Computed values

Formula  Space group  Case  Theory  Remark  Energy of formation [eV/atom]
Li₃PS₂Se₂  P-42₁m  Cmm2 order with 29% unlike pairs  r²SCAN+SOC  doubtful: it includes the strain energy of another functional's geometry  -0.99
TiSiC₂  P6₃mc  -  DFT-PBE  doubtful: it includes the strain energy of another functional's geometry  -0.13